Simulation summary

HISS gives an In substitutional on Hf neighboring an O monovacancy in monoclinic hafnium(IV) oxide (P21/c, monoclinic) (at the O site with 3 Hf neighbors (average distance 2.08 Å), spin moment 0 μB in the +1 charge state and 1 μB in the 0 charge state) (remark: one charge is never the lowest (negative U); such values missed their lab check) a vertical emission energy if radiative (electron capture at charge +1) of 0.64 eV and a vertical photoionization energy (electron release from charge 0) of 3.63 eV.